## yttrium aluminum garnet (Y3Al5O12), Ni substitutional on Y (Ni_Y)
r2SCAN results
number of unpaired spins in charge state +2: 3
number of unpaired spins in charge state -1: 2
number of unpaired spins in charge state -2: 1
μ_Ni in the PAW sphere at defect charge state q = -1: 1.68 Bohr magnetons
μ_Ni in the PAW sphere at defect charge state q = -2: 0.98 Bohr magnetons

## bare, unpassivated (100) TiN, Si atom (in SiH3; bonded to 3 H, and to 2 Ti of the surface) of the adsorbed product of the step SiH4 → SiH3* + H*, areal coverage of 0.86 per square nanometer
RPBE ΔSCF on r²SCAN+rVV10 geometries results
remark: not checked against measurements; the program warned about the relaxation's electronic state; the product may have lower forms
EB(Si 2p3/2) + Φ(adsorbate-free surface) − EB(Si 2p3/2 of Si bonded to 4 H in gas-phase SiH4): -4.78 eV

## the gas-phase dissociative ionization e⁻ + ZnH(SMe) → ZnH + SMe⁺ (rearranged) + 2 e⁻
ωB97M-V//ωB97X-D3(BJ) results
remark: not checked against measurements
0 K thermochemical threshold energy: 11.21 eV

## RuAl (ruthenium aluminide) (Pm-3m, #221), Cl adatom on the (110) surface, stepped (5 4 -1) surface, unreconstructed, step direction [1-11], 10.9 Å terrace width, Cl midway across the terrace with 10.3 Å of step per Cl, bonded to 2 Al and 1 Ru on the terrace
PBEsol results
remark: not checked against measurements; on a coarse k-mesh; may be a saddle
E − E(most stable mid-terrace site): 0.26 eV